1. francium potassium silver telluride FrKAg2Te2 (space group P-3m1): DFT (PBEsol) hole eff. mass (directional harmonic avg.) 0.105 m0, Hill shear modulus 15.33 GPa, polycrystalline Young's modulus (Hill) 38.69 GPa, elastic stiffness constant C11 71.03 GPa, elastic stiffness constant C12 32.17 GPa
2. thallium cadmium rhodium iodide TlCdRhI6 (space group P312): rMS-RPBEl hole eff. mass (directional harmonic avg.) 1.171 m0